La₅Sn₃Br in P6₃/mcm, #193 was studied in DFT (PBE), where its maximum atomic magnetic moment μ_max equals 0.22 μB, its volume magnetization μ_0M equals 0.07 T, its unsigned degree of spin polarisation at E_F equals 25 % and its lowest energy among non-FM spin configurations, referenced to FM equals 7 meV per magnetic atom.

BaCoO₂ in P3₁21, #152 was studied in r²SCAN+U+rVV10, where its calculated electronic band gap equals 1.82 eV.

Within r2SCAN meta-GGA, EuPdH3 in Pm-3m is found to have a magnetization M of 1.39 μB per atom.

Within r²SCAN+U, SnVF6 in R-3 is found to have a magnetization M of 0.00 μB per atom.